compound  symmetry  method  average DOS within approximately ±0.4 eV of the Fermi level [states/eV per atom]
InGa2AsSb2  P3m1, #156  PBEsol  0.095